| crystal | case | functional | remark | Q$_{Bader}$ of C (final state, incl. core-hole charge) [e] | increase in the adsorbate's Bader electron population with the core hole (an overestimate of the charge transfer) |
|---|---|---|---|---|---|
| clean C54-TiSi$_2$(001) | C atom (bonded to 3 H and N; one of 6 alike) of intact adsorbed HfCp(NMe2)3, at a coverage of 0.64/nm² | r2SCAN on r2SCAN+rVV10 geometries | the thin slab distorts; the surface is metastable, as it has a lower form; partly dissociated, with a bond stretched by over 18%; the hole is probably overscreened in this small cell; a charge-transfer final state, so the main line may lie higher | -0.77 | 0.63 |